Simulation summary

We ran r2SCAN on WPd2Pt3 [P2/m, No. 10] and found that its plasma frequency is 5.57 eV, its rms Fermi velocity is 4.90 ×10⁵ m/s, its resistivity times mean free path is 8.50 ×10⁻¹⁶ Ω m², its lowest plasma frequency is 3.45 eV, its highest plasma frequency is 7.26 eV and its resistivity times mean free path along best axis is 5.23 ×10⁻¹⁶ Ω m².